Calculations on TiCoRhGe [F-43m, no. 216] with DFT-r2SCAN yield a D_calc of 8.72 g/cm³, a decomposition energy ΔEd (compound minus competing phases) of 34 meV per atom, a cohesive energy (E_coh) of 5.32 eV/atom and a DOS at the Fermi level of 0.13 per eV per atom.